| Crystal | Space group | Case | Functional | Calculated band gap [eV] |
|---|---|---|---|---|
| Zr₂PtS₆ | No. 164 | +3% strain along [11̄00], no Poisson relaxation | MN15 | 2.88 |
| SnF₃ | No. 225 | - | DD-RSH-CAM | 6.43 |